DFT results

Q: What does OFR2 give for HfTaTi₂Se₈ (space group Cm, #8) (remark: doubtful: it includes the strain energy of another functional's geometry)?
A: The formation enthalpy is -1.2 eV/atom.

Task: estimate the HSE result for In₃GaAl₄Sb₈ (space group Pm, #6).
Answer: formation enthalpy -0.2 eV/atom

Task: estimate the N12 result for Ba5Nb4O15 (space group P-3m1).
Answer: formation enthalpy -2.9 eV/atom

Q: What does GGA-PBEsol give for Fe₃Co₆Ni₄Pd₂ (space group Cm, #8)?
A: The formation enthalpy is 0.1 eV/atom.

Task: estimate the GAM result for In₆GaBi (space group P4/mmm, #123) (remark: doubtful: it includes the strain energy of another functional's geometry).
Answer: formation enthalpy 0.0 eV/atom

Task: estimate the OFR2 result for IrWO₄ (space group I4₁md, #109) (remark: doubtful: it includes the strain energy of another functional's geometry).
Answer: formation enthalpy -1.4 eV/atom

Q: What does PET-OMAD-S (machine-learned potential) give for tetragonal YSi₂?
A: The formation enthalpy is -0.6 eV/atom.

Task: estimate the MACE-MPA-0 (machine-learned potential) result for Na2Cu2ZrS4 (space group C2/m).
Answer: formation enthalpy -1.0 eV/atom

Q: What does BEEF-vdW give for Y₂HfN₃ (space group P3̄m1, #164) (remark: doubtful: it includes the strain energy of another functional's geometry)?
A: The formation enthalpy is -1.7 eV/atom.

Task: estimate the SevenNet-l3i5 (machine-learned potential) result for K2SCl4Br2 (space group I4/m).
Answer: formation enthalpy -1.0 eV/atom

Task: estimate the HSE result for Al₆AsN₅ (space group P31m, #157) (remark: doubtful: it includes the strain energy of another functional's geometry).
Answer: formation enthalpy -1.2 eV/atom

Q: What does GGA-PBEsol give for Th₂Tl₂Au₂SeS₅ (space group Amm2, #38)?
A: The formation enthalpy is -1.1 eV/atom.

Task: estimate the LDA result for BaYAuTe3 (space group Cmcm) (remark: doubtful: it includes the strain energy of another functional's geometry).
Answer: formation enthalpy -1.2 eV/atom

Q: What does r²SCAN give for Cr₈Co (space group I4/mmm, #139) (remark: doubtful)?
A: The formation enthalpy is 0.3 eV/atom.

Q: What does GGA-PBEsol give for Ga₃Bi (space group P6₃/mmc, #194)?
A: The formation enthalpy is 0.1 eV/atom.

Q: What does GGA-PBEsol give for BiInSe3 (space group Pnma)?
A: The formation enthalpy is -0.4 eV/atom.

Q: What does r2SCAN+SOC give for Sc₂Cu₂In (space group P4/mbm, #127) (remark: doubtful: it includes the strain energy of another functional's geometry)?
A: The formation enthalpy is -0.4 eV/atom.

Task: estimate the r²SCAN result for ScTiAs2 (space group C2/m).
Answer: formation enthalpy -1.3 eV/atom

Q: What does r2SCAN+rVV10+SOC give for Rb₂CaBr₄ (space group C2/m, #12) (remark: doubtful: it includes the strain energy of another functional's geometry)?
A: The formation enthalpy is -2.3 eV/atom.

Q: What does HSE06+D3(BJ) give for Ga₃BiSb₂Se₆Te₃ (space group P31m, #157) (remark: doubtful: it includes the strain energy of another functional's geometry)?
A: The formation enthalpy is -0.3 eV/atom.

Task: estimate the SevenNet-l3i5 (machine-learned potential) result for RuAl₂ (space group Fddd, #70).
Answer: formation enthalpy -0.7 eV/atom

Q: What does r²SCAN give for Cr₈C₅P₃ (space group C2, #5)?
A: The formation enthalpy is 0.4 eV/atom.

Q: What does LDA give for V₅Cr₄Ni (space group P4/mmm, #123) (remark: doubtful: it includes the strain energy of another functional's geometry)?
A: The formation enthalpy is -0.1 eV/atom.

Task: estimate the MACE-MPA-0 (machine-learned potential) result for Ta₃W₂Mo (space group P2/m, #10).
Answer: formation enthalpy -0.1 eV/atom